Co(0001) on SrO(001) (rock salt structure); r²SCAN+rVV10 (remark: this method failed a lab check: a work of adhesion's change between two substrates); ideal work of separation (W_sep) 1.00 J/m^2; work of adhesion Wad (at most 2γ_metal) 1.00 J/m^2; Young's contact angle 127 deg